With PET-OMAD-S (machine-learned potential), we obtain for Mg2Al3GaS4Se4 (P1) an average volume per atom of 23.3 A^3/atom.
Calculations on Co3Pt3Ni2(100) (Immm) (5.4 Å slab) with r2SCAN yield a N(E) within ~0.2 eV of EF of 0.927 states/eV per atom, a spin polarization near EF of -67.08 % and a maximum atom-resolved spin moment of 2.277 Bohr magnetons.
Calculations on zinc blende BP (F-43m) with r2SCAN yield a calculated energy gap of 1.44 eV. In the lab, it shows a band gap of 2.0 eV (zinc blende).
Calculations on Mo substituting for Ta in TaFeGe (P63mc) (1 in 12) with PET-OMat-S (machine-learned potential) yield a substitution energy E_sub of 0.55 eV.
Calculations on RhPt2Cu4Ni (I4/mmm) with HSE06 yield a N(E) within ~0.4 eV of EF of 0.645 states/eV per atom.
Calculations on UPS(100) (P4/nmm) (5.6 Å slab) with PBEsol+D4 yield a magnetic moment per atom of 0.69 μB per atom.
With HSE06+D3, we obtain for a freestanding sheet of InSbSe (Pm) (2 layers thick) a calculated lowest direct band-gap energy E_dir of 1.757 eV.
Calculations on La3AuAg3(100) (Imm2) (7.4 Å slab) with HSE06 yield a calculated energy gap of 0.00 eV.